First-principles data

Formula  System  Theory  Remark  Energetically favored charge state with EF at the top of the valence band of monolayer MoS₂ [e]  Energetically most favourable defect charge with the Fermi level at the CB edge of a single MoS₂ layer [e]
Mo-on-Al substitution near the interface between an amorphous Al₂O₃ overlayer and a MoS₂ monolayer  layer: amorphous Al₂O₃, distance from interface 1: 2.0 Å, bonded atoms: 4 O  HSE06+D3(BJ)  one site in one model; shallow levels aren't counted; includes a wider rearrangement of the stack; the defect moves or rebonds away from this site  3  1